{"compound": "Nb₂Pd₉Zn", "space_group": "#123", "system": "neutral vacant Nb site, 24-atom cell, from the pure elements", "method": "DFT-r2SCAN", "E_f [eV]": 2.66}
{"compound": "PtPd14Cu", "space_group": "Amm2", "system": "neutral Pt-on-Pd antisite (site 3 of 7), 48-atom cell, from the pure elements", "method": "r2SCAN+rVV10", "E_f [eV]": -0.08}
{"compound": "VCu₅Al₂", "space_group": "#47", "system": "neutral vacant Cu site (next to 4 Al, 2 Cu and 2 V), 32-atom cell, from the pure elements", "method": "DFT (LDA)", "remark": "doubtful: it includes the strain energy of another functional's geometry", "E_f [eV]": 1.27}
{"compound": "Pb₄Cd₃SeTe₆", "space_group": "#2", "system": "neutral Te-on-Pb antisite defect (next to 1 Se and 5 Te), 28-atom cell, from the pure elements", "method": "DFT (LDA)", "E_f [eV]": 1.26}
{"compound": "Sr₂Ca₄La", "space_group": "#156", "system": "neutral vacant Ca site (next to 6 Ca and 6 Sr), 28-atom cell, from the pure elements", "method": "DFT-HSE06", "remark": "doubtful: it includes the strain energy of another functional's geometry", "E_f [eV]": 1.14}
{"compound": "Ti₆TaSiC₄", "space_group": "#187", "system": "neutral vacant Ta site, 48-atom cell, from the pure elements", "method": "MS-PBEl", "remark": "doubtful: it includes the strain energy of another functional's geometry", "E_f [eV]": 2.49}
{"compound": "Ti₆PtGe₂", "space_group": "#189", "system": "neutral Pt-on-Ti antisite defect (13-fold site), 27-atom cell, from the pure elements", "method": "PET-OMat-S (machine-learned potential)", "E_f [eV]": 0.39}
{"compound": "ordered ZnS₀.₅Se₀.₃₇₅Te₀.₁₂₅", "space_group": "#25", "system": "neutral vacant Se site (site 1 of 2), 32-atom cell, from the pure elements", "method": "DFT-HSE06", "E_f [eV]": 3.64}
{"compound": "PdAu₂Ag₅", "space_group": "#55", "system": "neutral vacant Au site, 32-atom cell, from the pure elements", "method": "r2SCAN+SOC", "remark": "doubtful: it includes the strain energy of another functional's geometry", "E_f [eV]": 1.13}
{"compound": "Rb₂MgCl₂Br₂", "space_group": "#139", "system": "neutral vacant Br site, 35-atom cell, from the pure elements", "method": "DFT-r2SCAN", "E_f [eV]": 4.46}
{"compound": "Zr₃Ir₂RhAl₃", "space_group": "#157", "system": "neutral vacant Al site, 27-atom cell, from the pure elements", "method": "DFT-r2SCAN", "E_f [eV]": 2.74}
{"compound": "Zr₃Ti₄NiSi₈", "space_group": "#6", "system": "neutral vacant Si site (site 4 of 8), 32-atom cell, from the pure elements", "method": "DFT-PBEsol", "E_f [eV]": 2.84}
{"compound": "TaNb₅As₂P₄", "space_group": "#8", "system": "neutral vacant As site (site 1 of 2), 36-atom cell, from the pure elements", "method": "SevenNet-l3i5 (machine-learned potential)", "E_f [eV]": 2.93}
{"compound": "RbMgCl₃", "space_group": "#221", "system": "neutral vacant Cl site, 40-atom cell, from the pure elements", "method": "r2SCAN+rVV10", "E_f [eV]": 4.96}
{"compound": "Sr₃ScTi₂O₉", "space_group": "#164", "system": "neutral vacant Sr site (site 1 of 2), 30-atom cell, from the pure elements", "method": "DFT-PBEsol", "E_f [eV]": 9.23}
{"compound": "Hf₃NbMo₂N₆", "space_group": "#146", "system": "neutral vacant N site (site 1 of 2), 48-atom cell, from the pure elements", "method": "DFT-PBEsol", "E_f [eV]": 3.70}
{"compound": "HfRh₆Ge₃P", "space_group": "#187", "system": "neutral H interstitial, 33-atom cell, from the pure elements", "method": "rev-vdW-DF2", "remark": "doubtful: it includes the strain energy of another functional's geometry", "E_f [eV]": 0.57}
{"compound": "ordered Zr₀.₂₅Ti₁.₇₅C", "space_group": "#6", "system": "neutral vacant C site (site 2 of 3), 36-atom cell, from the pure elements", "method": "PET-MAD-S 1.6 (machine-learned potential)", "E_f [eV]": 3.09}
{"compound": "TiCo₇", "space_group": "#225", "system": "neutral vacant Co site (next to 12 Co), 32-atom cell, Ti-rich", "method": "PET-OMat-S (machine-learned potential)", "E_f [eV]": 2.16}
{"compound": "Zr2Cr3Si", "space_group": "P63/mmc", "system": "neutral Si vacancy, 36-atom cell, from the pure elements", "method": "DFT-PBEsol", "E_f [eV]": 4.80}
{"compound": "CaCO₃-IIIb", "space_group": "#2", "system": "neutral vacant O site (site 4 of 6), 40-atom cell, from the pure elements", "method": "DFT-PBEsol", "remark": "doubtful: this method may have relaxed the cell to another structure than the given one", "E_f [eV]": 4.95}
{"compound": "Sc3IrGa3", "space_group": "C2/m", "system": "neutral Ga vacancy (next to 1 Ga, 1 Ir and 7 Sc), 42-atom cell, from the pure elements", "method": "DFT-PBEsol", "E_f [eV]": 1.35}
{"compound": "AgBGeO₄", "space_group": "#82", "system": "neutral vacant Ag site, 28-atom cell, from the pure elements", "method": "DFT-PBEsol", "E_f [eV]": 0.42}
{"compound": "H-type La2Si2O7", "space_group": "P-1", "system": "neutral La vacancy (site 2 of 4), 44-atom cell, from the pure elements", "method": "N12", "E_f [eV]": 13.96}
{"compound": "Ti2CF2", "system": "neutral F vacancy in a sheet, 45-atom cell, from the pure elements", "method": "r2SCAN+D3(BJ)-ATM", "E_f [eV]": 5.84}
{"compound": "IrAg₈", "space_group": "#139", "system": "neutral vacant Ag site (next to 10 Ag and 2 Ir), 27-atom cell, Ir-rich", "method": "DFT-r2SCAN", "E_f [eV]": 1.35}
{"compound": "HfTi3O8", "space_group": "Immm", "system": "neutral O vacancy (site 2 of 3), 36-atom cell, from the pure elements", "method": "DFT-PBEsol", "remark": "doubtful", "E_f [eV]": 4.85}
{"compound": "Au₈Al", "space_group": "#12", "system": "neutral vacant Au site (site 3 of 3), 27-atom cell, Au-rich", "method": "PET-MAD-S 1.6 (machine-learned potential)", "E_f [eV]": 0.11}
{"compound": "ordered BiSbSe₁.₅Te₁.₅", "space_group": "#12", "system": "neutral vacant Te site (6-fold site), 30-atom cell, from the pure elements", "method": "r2SCAN+D3(BJ)", "E_f [eV]": 2.21}
{"compound": "Sc₃Pd₁₂Sb", "space_group": "#123", "system": "neutral vacant Pd site (site 2 of 5), 32-atom cell, from the pure elements", "method": "r2SCAN+D3(BJ)-ATM+SOC", "remark": "doubtful: it includes the strain energy of another functional's geometry", "E_f [eV]": 1.02}
{"compound": "WMo3S4Te4", "space_group": "Pmm2", "system": "neutral Mo-on-Te antisite (next to 3 Mo), 24-atom cell, from the pure elements", "method": "DFT-r2SCAN", "remark": "doubtful: it includes the strain energy of another functional's geometry", "E_f [eV]": 4.26}
{"compound": "VW₂MoSi₈", "space_group": "#123", "system": "neutral Si-on-Mo antisite defect, 48-atom cell, from the pure elements", "method": "OFR2", "remark": "doubtful: it includes the strain energy of another functional's geometry", "E_f [eV]": 5.39}